First-principles data

shorted capacitor of wurtzite Al0.67Sc0.33N (0001) on Pt(111) and under W(110), 8 cation planes thick, ordered alloy with zigzag chains of the rarer cation, fcc Pt and bcc W strained to fit the film, abrupt single-domain model | PBEsol with a finer k-mesh on r2SCAN+rVV10 geometries (remark: not checked against measurements; an electrode reconstructed) | energy difference between the polarities (polarized up minus down): 1.86 J/m²
a shorted capacitor of polar (Pca21) Hf0.5Zr0.5O2 (001) between RuAl(110) electrodes, 8 cation planes thick, ordered alloy, CsCl-type RuAl strained to fit the film, abrupt single-domain model, polarization counted from cubic fluorite, with 1 O added for each outermost cation at its top interface | spin-polarized r2SCAN+rVV10 on geometries relaxed without spin (remark: not checked against measurements; an electrode reconstructed) | energy difference between the polarities (polarized up minus down): -0.29 J/m²
(001)-oriented polar orthorhombic Hf0.5Zr0.5O2 (space group Pca2_1) between short-circuited tantalum-terminated TaN(111) electrodes, 8 cation planes thick, ordered alloy, rock-salt TaN strained to fit the film, abrupt single-domain model, polarization counted from cubic fluorite, with 1/2 O removed and 1/2 N added for each outermost cation at its top interface | PBEsol with a finer k-mesh on r2SCAN+rVV10 geometries (remark: not checked against measurements; an electrode reconstructed) | energy difference between the polarities (polarized up minus down): 0.80 J/m²
a shorted capacitor of polar (Pca21) ZrO2 (001) between Ti-ended TiN(111) electrodes, 8 cation planes thick, rock-salt TiN strained to fit the film, abrupt single-domain model, polarization counted from cubic fluorite, with 1/2 O removed and 1/2 F added for each outermost cation at its top interface | RPBE on r2SCAN+rVV10 geometries (remark: not checked against measurements) | energy difference between the polarities (polarized up minus down): -0.32 J/m²